the study of a defect in DD-RSH-CAM (with r²SCAN+rVV10's lattice and size correction) gives the hydrogen interstitial in cadmium metaarsenate in #193 a H⁺ interstitial formation energy for E_F at the top of the valence band (DD-RSH-CAM, chemical potential set by H2 gas) of -3.77 eV.